{"compound": "B2S2Te", "system": "atomically thin sheet, double layer, interlayer rotation 180°, S at the B top site", "method": "DFT-LDA", "density of states within about 0.2 eV of the Fermi energy [states/eV per atom]": 0.319}
{"compound": "Fe2NiPt", "space_group": "Pmmm", "method": "EAM (force field)", "shear modulus (VRH average) [GPa]": 42.87, "modulus of elasticity (Hill average) [GPa]": 118.5, "highest zone-center phonon frequency of the computed cell [1/cm]": 279.8}
{"compound": "Y2TaNbO8", "space_group": "P-1", "system": "2 + 2 superlattice", "method": "DFT (PBEsol)", "Ta–neighbour distance averaged over the 4 closest atoms [angstrom]": 1.928}
{"compound": "GeSe", "system": "sheet, two layers, parallel, Ge over Se", "method": "r2SCAN meta-GGA", "remark": "doubtful", "ionization energy [eV]": 6.09}
{"compound": "NbWRe", "space_group": "Cmme", "system": "2 + 2 superlattice", "method": "MACE-MPA-0 (machine-learned potential)", "mean atomic volume [A^3/atom]": 16.3}
{"compound": "Cu2InSb", "space_group": "Pmn21", "method": "SevenNet-0 (machine-learned potential)", "compression modulus [GPa]": 73}
{"compound": "Ge2N2O", "space_group": "Cmc21, #36", "method": "DFT (PBEsol)", "hole effective mass (harmonic mean over directions) [m_e]": 1.516}
{"compound": "CuNiTi2", "space_group": "P4/nmm, #129", "method": "BLYP", "remark": "doubtful: it includes the strain energy of another functional's geometry", "formation energy [eV per atom]": -0.24}